Simulation summary

Task: estimate the r²SCAN+rVV10 result for the band of the antisymmetric Mo-O stretch of O bonded to Al and Mo (mixed with the Al-O stretch of O bonded to Al and Mo; one mode per cell) at the reacting site after the step MoO2Cl2 → MoO2Cl* + Cl* on bare Al(111) (1.1 nm² cell) (remark: such values missed their lab check in r2SCAN+rVV10; the product may have lower forms).
Answer: harmonic frequency 655 1/cm

Q: What does GGA-PBEsol give for ZnS (wurtzite), Mg content 50% of cation sites (fully relaxed, single Zn24Mg24S48 SQS) (remark: not checked against measurements)?
A: The piezoelectrically stiffened longitudinal sound velocity along the c axis is 6.02 km/s.

Q: What does PBE0-D3(BJ)/SMD//B3LYP-D4 give for the aqueous oxidation of the Si-Sb bond of SiF3-SbH2 (a cluster model of antimony-doped silicon) by H2O2 (1 M etchant, +3 explicit H2O, multi-step oxidation) (remark: this method missed its lab check)?
A: The Gibbs free energy of association of the separated reactants into the reactant complex at 25 °C is 32.2 kJ mol⁻¹, the Gibbs free energy difference ΔG at 25 °C of transition state 1 (Si-O formation accompanied by H transfer) with respect to the sum of the isolated reactants is 35.2 kJ mol⁻¹, the Gibbs free energy of the intermediate (adduct) relative to the separated reactants at 25 °C is 30.4 kJ mol⁻¹, the Gibbs free energy of TS2 (Sb–O bond formation, Si–Sb and O–O bond cleavage, H transfer) relative to the separated reactants at 25 °C is 42.9 kJ mol⁻¹ and the ΔG of the product complex vs. separated reactants (25 °C) is -400.5 kJ mol⁻¹.

Q: What does TASK on r²SCAN geometries give for 4H-SiC (P63mc) doped with 7.6×10²⁰ cm⁻³ Ti (1.56% of the C sublattice) (periodically repeated neutral dopants, k site coordinated by 4 Si, r2SCAN lattice constants of the pristine host, site symmetry m, no SOC) (remark: not checked against measurements)?
A: The number of free charge carriers in the host bands per impurity atom is 0.00.